Computed values

pretulite (scandium(III) phosphate), +1% biaxial strain parallel to (001) by MACE-MPA-0 (machine-learned potential) => strain energy E_s 1.236 meV atom⁻¹, mean in-plane stress (negative in compression) 1.779 GPa
Ag4NaBr5 (C2/m, monoclinic) by MACE-MPA-0 (machine-learned potential) => formation enthalpy -0.70 eV atom⁻¹
WHfO5 (I4mm, tetragonal) by SevenNet-l3i5 (machine-learned potential) => mean atomic volume 19.8 Å³ per atom
Al2CuIr (P6_3mc, hexagonal), uniaxially strained by +2.4% along [1-100], zero transverse strain by DFT-PBEsol => electronic density of states near the Fermi level (within about 0.2 eV) 0.423 states/eV per atom, strain energy E_s 6.643 meV atom⁻¹, uniaxial stress σ (positive in tension) 5.986 GPa